formula & space group & system & theory & remark & photon energy at which the absorption coefficient reaches 1 μm⁻¹ [eV] \\
\hline
rubidium palladium oxide Rb$_{3}$PdO$_{2}$ & P4$_{1}$2$_{1}$2 & gap: HSE06, wavelength: 589, thickness: 500 & r2SCAN with independent particles and HSE06's gap, where absorption reaches 1 per μm & by direct transitions alone, 0.14 eV above the indirect gap & 1.83 \\
Li6Mg6GaAlP8 & F-43m & gap: own, wavelength: 1030, thickness: 500 & r2SCAN with independent particles and r2SCANh's gap, where absorption reaches 1 per μm & - & 2.66 \\
strontium bismuth ruthenium oxide Sr$_{2}$Bi$_{3}$RuO$_{12}$ & C2 & gap: HSE06, wavelength: 589, thickness: 500 & r2SCAN with independent particles and HSE06's gap, where absorption reaches 1 per μm & - & 2.35 \\
ZrIBr & P31m & gap: HSE06, wavelength: 589, thickness: 500 & r2SCAN with independent particles and HSE06's gap, where absorption reaches 1 per μm & by direct transitions alone, 0.14 eV above the indirect gap & 1.23 \\
SrCaCrTiO6 & Pc & gap: own, wavelength: 589, thickness: 500 & r2SCAN+U with independent particles and r2SCAN+U's gap, where absorption reaches 1 per μm & by direct transitions alone, 0.24 eV above the indirect gap & 1.04 \\
HfO$_{2}$ (hafnium dioxide) & P4$_{2}$/nmc & gap: HSE06, wavelength: 589, thickness: 500 & r2SCAN with independent particles and HSE06's gap, where absorption reaches 1 per μm & by direct transitions alone, 0.09 eV above the indirect gap & 6.46 \\
Rb$_{5}$GeO$_{3}$N$_{2}$H$_{3}$ & P$\bar{1}$ & gap: HSE06, wavelength: 589, thickness: 500 & r2SCAN with independent particles and HSE06's gap, where absorption reaches 1 per μm & 0.52 eV above the gap & 3.51 \\